{"compound": "H atom transfer from adsorbed CHNH₂ to the Al-terminated θ-CuAl₂(001) surface, leaving CHNH*", "method": "optB88-vdW//rev-vdW-DF2", "remark": "the same calculation in rev-vdW-DF2 missed its lab check", "activation barrier relative to the adsorbed reactant [eV]": 1.38}
{"compound": "pair of neutral Cl and W atoms in vacuum", "system": "zero of energy at infinitely separated atoms, lowest electronic state obtained", "method": "scalar-relativistic ωB97M-V", "remark": "not checked against measurements", "interatomic potential at 0.7 Å [eV]": 555.4, "interatomic potential at 0.8 Å [eV]": 339.4, "interatomic potential at 0.9 Å [eV]": 209.6}
{"compound": "hydroxylated (0001) surface of α-quartz SiO₂ (geminal silanols, 9.7 OH/nm²)", "system": "ordered monolayer of the silanetriol C12H12O3Si (O-H* + R-Si(OH)3 → O-Si(OH)2R* + H2O, R = biphenyl-4-yl), molecules packed at 4.87 per nm², 2 to a cell", "method": "BEEF-vdW on rev-vdW-DF2 geometries", "remark": "this kind of calculation missed its lab check; such changes were mostly too negative; the silanes aren't cross-linked; includes a rearrangement of the surface", "vacuum level shift ΔE_vac on coating, excluding band bending [eV]": -1.69}
{"compound": "pair of neutral H and Ar atoms in vacuum", "system": "zero of energy at infinitely separated atoms, lowest electronic state obtained", "method": "scalar-relativistic MP2", "remark": "not checked against measurements", "interatomic potential at 0.6 Å [eV]": 39.98, "interatomic potential at 0.7 Å [eV]": 23.75, "interatomic potential at 0.8 Å [eV]": 14.75, "interatomic potential at 0.9 Å [eV]": 9.742, "interatomic potential at 1 Å [eV]": 6.899, "interatomic potential at 1.1 Å [eV]": 5.103}
{"compound": "Si(110), each top Si atom capped by one H, after adsorption of 0.8 HF nm⁻²", "system": "1.25 nm² surface cell", "method": "r2SCAN+rVV10", "remark": "a rebuilt layer, which a real surface needn't reach; this method missed its lab check on level shifts", "VBM of the upper half of the slab vs. vacuum [eV]": -5.14, "LUMO level of the upper half of the slab relative to vacuum [eV]": -3.88}
{"compound": "wurtzite-structure ZnO with 25% of its cation sites occupied by Be", "system": "(0001) monodomain film, in-plane biaxial strain -3%, a single quasi-random Zn₃₆Be₁₂O₄₈ configuration", "method": "r2SCAN+rVV10", "remark": "not checked against measurements", "e31 [C m⁻²]": -0.97, "e15 [C m⁻²]": -0.61, "effective e31 of a clamped film [C m⁻²]": -1.16}
{"compound": "process WO₂H(g) + e⁻ → W(O)H(g) + O⁺(g) + 2e⁻", "method": "ωB97M-V//ωB97X-D3(BJ)", "remark": "not checked against measurements", "0 K thermochemical limit for the reaction [eV]": 21.00}
{"compound": "Al", "space_group": "Fm-3m", "system": "cleavage through a sheet of Pd on Al sites in the (111) plane, 3.63 Pd per nm² or 1 per 4 primitive cells of the plane, neutral cell, cut between atomic planes 2.30 Å apart, with Pd on the relaxed surface after cleaving", "method": "r²SCAN", "work function (of the face with Pd) [eV]": 4.15}